Within dielectric-dependent PBE0, amorphous Sn0.7Si0.3O2 on GaN (remark: a learned potential made the glass) is found to have a computed band-gap energy of the gate insulator of 4.400 eV.
Within DFT-r2SCAN, NbIr3 in contact with Ga2AsP(110) is found to have an interface energy per unit area of 0.92 J m-2.
substitutional Se on the Ge site at the TiGe2(010)/Ge(001) interface (1.24×10¹⁴ per cm²) was studied in DFT-HSE06 (remark: the contact is strongly strained; the reference site may not be converged; an idealized interface; the same calculation in r2SCAN failed its lab check), where its interfacial segregation energy (Ge bulk reference) equals -2.76 eV, its energy to transfer the dopant from the TiGe2 interior to the interface equals -0.92 eV and its partition energy in TiGe2 relative to Ge equals -1.83 eV.
Within r²SCAN with HSE06 band edges, the crystalline Ru/HfO2 interface, interfacial oxygen 4.5 nm⁻² (remark: a learned potential made the glass; doubtful) is found to have an EF − Ev at the interface of 2.886 eV.
the L10 MnPt(001)/AlB2-type YSi2(10-10) interface was studied in r²SCAN+rVV10, where its work of separation equals 4.78 J m-2, its d_min (film–substrate) equals 2.39 Å and its contact potential difference equals 0.59 eV.
cubic LaN(100) on top of tetragonal Ga2AsP(100) [zincblende (110)] was studied in r²SCAN+rVV10 with HSE06 band edges, where its valence band step from Ga2AsP to LaN equals -0.48 eV and its conduction band step from Ga2AsP to LaN equals -1.59 eV.
MoB in contact with Si(001) was studied in r²SCAN with HSE06 band edges (remark: this method failed its lab check), where its Ec − EF at the interface equals 0.56 eV and its EF − Ev at the interface equals 0.56 eV.
the tetragonal TiAl(110)/monoclinic Li3TaO4(010) interface was studied in r²SCAN+rVV10, where its d_min (film–substrate) equals 1.94 Å and its interface dipole potential equals 1.58 eV.
Within r²SCAN+rVV10, the tetragonal Zr3GeO8(001)/fcc Cu(100) interface (remark: this method missed its lab check) is found to have a film-normal component of the film material's bulk static dielectric tensor of 15.7 and an optical dielectric constant of the film's bulk crystal along the film normal of 4.56.
Rh(111) bonded to fluorite-type CeO2(111) was studied in r²SCAN+rVV10 (remark: this method failed a lab check: a work of adhesion's change between two substrates), where its work of separation equals 1.66 J m-2, its work of adhesion Wad (at most 2γ_metal) equals 1.66 J m-2 and its θc equals 112 degrees.
cubic NaCl(100) on top of tetragonal Cu2CdSnS4(001) was studied in r²SCAN+rVV10 with HSE06 band edges, where its valence band step from Cu2CdSnS4 to NaCl equals -2.62 eV and its conduction band step from Cu2CdSnS4 to NaCl equals 2.99 eV.
the trigonal CaZn2P2(0001)/cubic ZrO2(111) interface was studied in r²SCAN+rVV10, where its work of separation equals 0.56 J m-2, its d_min (film–substrate) equals 2.03 Å and its interface dipole potential equals 0.81 eV.